DFT results

crystal & space group & case & theory & unit-cell edge length a [angstrom] & c-axis lattice parameter [angstrom] & average distance from the dopant site to its 2 nearest neighbors [angstrom] & change in cell volume per atom [%] \\
\hline
rhombohedral Rh₂ZnSn₄ & R3̄m & Ag dopant on a Zn site, site fraction 1/4 & DFT-r2SCAN & 4.328 & 27.11 & 2.800 & 0.661 \\